First-principles data

Task: estimate the harmonic transition-state theory on optB88-vdW//rev-vdW-DF2 result for the reaction Mo(cyclo[CCHCHCHCH])* → Mo* + cyclo[CCHCHCHCH]* on Si-terminated tetragonal MoSi2(112) (remark: the same calculation in rev-vdW-DF2 missed its lab check on barriers).
Answer: log10 k$_{fwd}$ (s⁻¹) at 200 °C -16.5, log10 k$_{fwd}$ (s⁻¹) at 300 °C -11.1, log10 k$_{fwd}$ (s⁻¹) at 400 °C -7.3 and log10 of the reverse reaction rate per site in s⁻¹ at unit coverages and 300 °C 6.3

Task: estimate the transition-state theory on r2SCAN+rVV10 result for the reaction Ru(tmm)(CO)3 → Ru(tmm)(CO)2* + CO (Ru(tmm)(CO)3 = tricarbonyl(trimethylenemethane)ruthenium) at a full inhibitor layer of aniline (bound by aniline + OH* → C6H6N* + H2O; 4.2 per nm²) on OH-covered Cu$_{2}$O(100) (5.6 bridging OH per nm²), a model for native Cu oxide (1.43 nm² slab cell, gas phase at 10 Pa) (remark: not checked against measurements; from a constrained structure, not a true saddle; with estimated vibrations).
Answer: base-10 logarithm of the Arrhenius A factor for reaction from the adsorbed precursor state in s⁻¹ at 250 °C 12.4 and log10[k(250 °C)/s⁻¹] for the adsorbed precursor state reacting -27.8

Task: estimate the r2SCAN with a full core hole result for an O atom (neighbours Zn at 1.92 Å (which has 4 O), In at 2.09 Å (6 O), In at 2.15 Å (5 O)) in a-InZnO (In:Zn = 1:3) (quenched structure 1, no defects, broadening of 1 eV, energy axis shifted so the ZnO peak matches experiment) (remark: such values missed their lab check; a learned potential made the glass).
Answer: E$_{onset}$ (O K-edge, σ = 0.25 Mb) 531.49 eV, O K-edge XAS intensity-weighted average energy (IWAE, 528–548 eV) 538.31 eV, O K-edge XANES peak energy (peak 1 of 3) 533.3 eV, O K-edge absorption peak energy (2nd of 3 peaks) 536.5 eV and position of the 3rd of 3 oxygen K-edge X-ray absorption peaks 538.7 eV

Task: estimate the r2SCAN+rVV10 result for the reaction Si-O + H2 → Si-H + H-O of one molecule with one Si-O bond in amorphous Si$_{2}$N$_{2}$O network (in the reaction product, for a 1.6 Å bond chosen as representative, where the Si under attack was bound to 3 O and 1 N and the departing O to 2 Si at 145° to the bond) (remark: a learned potential made the glass; the attacked bond doesn't fully break).
Answer: Si–O distance (attacked atom to leaving atom) 1.86 Å, separation between the Si under attack and the incoming molecule's attacking H 1.44 Å, d(H_attacking–H_transferred) 2.97 Å and separation between the departing oxygen and the hydrogen being transferred 0.99 Å

Task: estimate the CCSD(T)//ωB97X-D3(BJ) result for the gas-phase dissociation BHBr2 → BHBr + Br (remark: not checked against measurements).
Answer: D_0 4.35 eV

Task: estimate the LDA result for Mg-doped rutile TiO$_{2}$ with 1 Mg replacing Ti and 1 O vacancy per 8 formula units (most stable configuration found, (110)-oriented film, 0% in-plane biaxial strain, Cm symmetry, axes of the ideal rutile cell, a ≤ b, monodomain, fixed strain, 0 K) (remark: the same calculation in r2SCAN+rVV10 missed its lab check; for one orientation of the dopants; the cell is polar, so this may be a frozen ferroelectric's response; r2SCAN+rVV10 missed a lab check of how strain shifts anatase's soft mode; undoped rutile TiO2 comes out much too soft).
Answer: induced OOP polarization at 1 MV/cm (dielectrically softer sense) 6.19 μC cm⁻² and energy stored per unit volume at a through-thickness field of 1 MV/cm of the softer polarity 3.16 J/cm³

Q: What does HSE06 on r2SCAN geometries give for Sb_Si at the (110) APB in SiC (space group F-43m) (laterally displaced from the ideal structure, net charge +1 e (e > 0)) (remark: not checked against measurements; the reference site may not be converged)?
A: The E$_{seg}$ at the site nearest the fault plane, negative for binding is -0.542 eV.

Q: What does LAK on r2SCAN geometries give for an O atom (bonded to 4 Zn; to 3 Zn without the defect; 2.99 Å from the defect) at an O vacancy holding one H (charge -1; as H on metal; the missing O was bonded to 1 In, 2 Ga and 1 Zn; nearest metals Zn at 1.8 Å, In at 2.2 Å, Ga at 2.4 Å, Ga at 3.1 Å and Zn at 3.4 Å) in a-In–Ga–Zn–O with cation ratio In:Ga:Zn = 1:2:1 (remark: such values missed their lab check; a learned potential made the glass; it may ionize in a larger cell; metals trap two of the electrons, and in HSE06 such forms are almost never as stable as charge +1; the sign means little, as η is near 1)?
A: The C_Q(¹⁷O) is -1.62 MHz.

Q: What does a collision-limit estimate on r2SCAN-D4//PBE0-D3(BJ) give for the gas-phase reaction Mo(NH2)4 → Mo(NH2)3 + NH2 (remark: not checked against measurements)?
A: The log10 of an upper bound on the high-pressure rate constant in s⁻¹ at 200 °C is -11.0, the log10 of an upper bound on the high-pressure rate constant in s⁻¹ at 300 °C is -5.7 and the log10 of an upper bound on the high-pressure rate constant in s⁻¹ at 400 °C is -1.9.

Task: estimate the LDA on r2SCAN+rVV10 geometries result for a shorted BaTiO$_{3}$-based FeCAP (P4mm phase, (001) orientation) with Pd(001) electrodes (16 cation layers, TiO$_{2}$-terminated bottom and BaO-terminated top, fcc Pd strained to match the film, abrupt interfaces, single domain, polarization up after spontaneous reversal from down) (remark: the same calculation in HSE06 missed its lab check).
Answer: electron barrier Φ$_{e}$ at the interface with negative bound polarization charge 0.40 eV, n-type Schottky barrier with polarisation pointing towards the interface 0.52 eV, hole barrier Φ$_{h}$ at the interface with negative bound polarization charge 1.38 eV and p-type Schottky barrier with polarisation pointing towards the interface 1.26 eV

Q: What does r2SCAN+rVV10 give for an unsupported 6-cation-layer (001) slab cleaved from ferroelectric o-ZrO$_{2}$ (Pca21) (polar c axis, 1×2 supercell, 1 F⁻ adsorbed on the positive surface and as many O replaced by F on the negative surface per 53 Å² cell) (remark: not checked against measurements)?
A: The effective coordination number (ECoN) of cation layer 1 from the positive polar face is 5.2, the effective coordination number (ECoN) of cation layer 2 from the positive polar face is 6.7, the effective coordination number (ECoN) of cation layer 3 from the positive polar face is 6.3, the effective coordination number (ECoN) of cation layer 4 from the positive polar face is 6.7, the effective coordination number (ECoN) of cation layer 5 from the positive polar face is 6.7 and the effective coordination number (ECoN) of cation layer 6 from the positive polar face is 5.3.

Task: estimate the TASK on r2SCAN geometries result for heavily doped Ge (Fd-3m) with B substituting for 0.781% of the host atoms (3.4×10²⁰ cm⁻³) (neutral dopants on a regular lattice, r2SCAN cell of the dopant-free crystal, SOC off, L valley used for the CBM) (remark: not checked against measurements).
Answer: Fermi level penetration into the valence band (rigid bands of the pure host, same hole density) 0.235 eV and rigid-band density of states at the Fermi level of the undoped host at the same hole concentration 2.3e+21 per eV per cm³

Q: What does transition-state theory on optB88-vdW//r2SCAN+rVV10 give for trichloro(cyclopentadienyl)hafnium adsorbed on methyl-terminated amorphous SiO$_{2}$ with residual OH (2.8 Si-CH$_{3}$ and 1.4 OH per nm²), a model of SiOCH (lateral cell area: 1.45 nm²) (remark: not checked against measurements; one patch of a glass that a learned potential made; the slab may have a lower form)?
A: The activation energy of non-dissociative desorption at 250 °C (Arrhenius) is 0.76 eV, the 150 °C rate constant for desorption as the intact molecule, as log10(k/s⁻¹) is 9.5, the 250 °C rate constant for desorption as the intact molecule, as log10(k/s⁻¹) is 11.3 and the 350 °C rate constant for desorption as the intact molecule, as log10(k/s⁻¹) is 12.5.

Task: estimate the r2SCAN + T-matrix and Boltzmann transport result for a vacant P lattice site in zinc-blende InP (net charge +3 per defect, number density 1 x 10^20/cm^3, scattering by free charge carriers excluded) (remark: this method missed its lab check on dopants that give free carriers; the defect's scattering is probably a little low; a lower structure may have been missed; this charge state may not be the stable one).
Answer: average inverse phonon lifetime due to defects at 0.5 THz 0.44 ns⁻¹, average inverse phonon lifetime due to defects at 1 THz 12 ns⁻¹, average inverse phonon lifetime due to defects at 1.5 THz 110 ns⁻¹, average inverse phonon lifetime due to defects at 2 THz 100 ns⁻¹ and average inverse phonon lifetime due to defects at 3 THz 85 ns⁻¹

Task: estimate the transition-state theory on ωB97M-V//r2SCAN+rVV10 result for the reaction N-H* + SiHCl3 → N-SiCl3* + H2 on a-Si$_{3}$N$_{4}$ with an areal density of 4.3 per nm² for NH$_{2}$ and 4.3 per nm² for NH (1.16 nm² slab cell, gas phase at 10 Pa) (remark: r2SCAN+rVV10 missed its lab check on sticking probabilities; includes a surface proton's move; its edge-sharing tetrahedra may be unusually reactive; one patch of a glass that a learned potential made; other bonds change too; the slab has a lower form; with estimated vibrations).
Answer: log10 of the site-normalised net rate (s⁻¹) at 150 °C, parallel reactions not considered -3.5, log10 of the site-normalised net rate (s⁻¹) at 250 °C, parallel reactions not considered -3.1, log10 of the site-normalised net rate (s⁻¹) at 350 °C, parallel reactions not considered -2.8 and log10 of the site-normalised net rate (s⁻¹) at 450 °C, parallel reactions not considered -2.5

Q: What does HSE06-D3(BJ)//r2SCAN+rVV10 give for the reaction InBr2* + F* → In vacancy + InFBr2(g) at a top In atom (originally bonded to 6 F) on InF3(01-12) (1.17 nm² cell) (remark: not checked against measurements; a state may be metastable)?
A: The energy cost of releasing the etch product from the surface into the gas phase is 3.83 eV.